First-principles data

1. the gas-phase dissociation CF3SF5 → SF4CF3 + F, parent molecule: trifluoromethylsulfur pentafluoride: ωB97M-V//ωB97X-D3(BJ) (remark: not checked against measurements) bond dissociation energy at 0 K 4.35 eV
2. gas-phase dissociation SiF3(NMe2) → SiF3 + NMe2: ωB97M-V//ωB97X-D3(BJ) (remark: not checked against measurements) bond dissociation energy at 0 K 4.58 eV